{"compound": "Ni2CrS4", "space_group": "Cm, No. 8", "method": "DFT (r2SCAN)", "K_0 [GPa]": 81}
{"compound": "SnGeO4", "space_group": "I-4", "method": "hybrid DFT (HSE06)", "computed smallest valence-to-conduction band separation at the same k-point [eV]": 4.81}
{"compound": "Mg3Ni3MnO8", "space_group": "C2/m, No. 12", "method": "r2SCAN+U", "computed smallest valence-to-conduction band separation at the same k-point [eV]": 2.71}
{"compound": "AlVMoO7", "space_group": "Pnma, No. 62", "method": "r2SCAN+U", "K_0 [GPa]": 88}
{"compound": "rock-salt GaN", "method": "DFT (r2SCAN)", "magnetic moment per atom [μB/atom]": 0.0}
{"compound": "NaFeF4", "space_group": "P21/c, No. 14", "method": "r2SCAN+U", "magnetic moment per atom [μB/atom]": 0.0}
{"compound": "In5As3S3", "space_group": "Pmm2, No. 25", "method": "r2SCAN+rVV10", "K_0 [GPa]": 37}
{"compound": "Y2CSe", "space_group": "R-3m", "system": "(10-14) surface", "method": "DFT (r2SCAN)", "ionization energy [eV]": 3.8}
{"compound": "Li3Al2", "space_group": "R-3m, No. 166", "method": "DFT (r2SCAN)", "theoretical density [g/cc]": 1.53, "energy above the convex hull of competing phases [meV/atom]": -9, "E_coh [eV/atom]": 2.58, "total density of states (TDOS) at E_F [per eV per atom]": 0.19}
{"compound": "In2AlN3", "space_group": "P63mc", "system": "no spin", "method": "DFT (r2SCAN)", "atomic volume [Å3/atom]": 14}
{"compound": "Fe6Ga2B", "space_group": "Fm-3m, No. 225", "method": "DFT (r2SCAN)", "enthalpy of formation [eV/atom]": 0.0}
{"compound": "Rb2AsCl5(100)", "space_group": "P21/c, No. 14", "method": "r2SCAN+rVV10", "surface energy per unit area [J m-2]": 0.2}
{"compound": "NbRh(100)", "space_group": "P4/mmm, No. 123", "method": "DFT (r2SCAN)", "surface energy per unit area [J m-2]": 2.6}
{"compound": "TaCo3", "space_group": "R-3m, No. 166", "method": "DFT (PBEsol)", "enthalpy of formation [eV/atom]": -0.3}
{"compound": "Na2H2P2O7·6H2O", "space_group": "C2/c", "system": "(001) surface", "method": "r2SCAN+rVV10", "surface energy per unit area [J m-2]": 0.4}
{"compound": "LiFe3Ni12", "space_group": "P4/mmm", "system": "(114) surface", "method": "DFT (r2SCAN)", "surface energy per unit area [J m-2]": 2.1}
{"compound": "TaMn2B4", "space_group": "Immm, No. 71", "method": "DFT (r2SCAN)", "atomic volume [Å3/atom]": 9}
{"compound": "GdAlO3 perovskite", "method": "DFT (r2SCAN)", "largest atom-resolved magnetic moment [Bohr magnetons]": 6.86, "μ_0M [T]": 0.00, "energy gain of the FM state over the most stable alternative spin configuration [meV per magnetic atom]": -2, "lab value": "ordered moment = 6.1 μB (for Gd, below 0.83 of the Néel temperature, neutron diffraction)"}
{"compound": "WRu5Si4(001)", "space_group": "P4/mmm, No. 123", "method": "DFT (r2SCAN)", "surface energy per unit area [J m-2]": 2.2}
{"compound": "La6CoIn2", "space_group": "C2/m, No. 12", "method": "DFT (r2SCAN)", "magnetic moment per atom [μB/atom]": 0.0}
{"compound": "Mg2PtSi", "space_group": "P63/mmc, No. 194", "method": "DFT (r2SCAN)", "−ΔE_rxn for N2 uptake [eV per molecule]": 4.84, "N2 uptake by weight in the first reaction step [%]": 4.7}
{"compound": "TiV2O4", "space_group": "Cmmm", "method": "r2SCAN+U", "magnetic moment per atom [μB/atom]": 0.0}
{"compound": "ilmenite-type ZnGeO3", "space_group": "R-3", "method": "derived from the RPA on formation and cohesion (on r2SCAN's orbitals)", "formation energy per oxygen atom in the random phase approximation [eV]": -3.07}
{"compound": "Mn3Ga4(31-1)", "space_group": "C2/m, No. 12", "method": "DFT (r2SCAN)", "workfunction [eV]": 4.3}